DFT results

crystal; system; theory; permanent electric dipole moment [D]
gaseous La(SH)2; name: bis(sulfanyl)lanthanum; ωB97M-V without VV10//ωB97X-D3(BJ); 4.84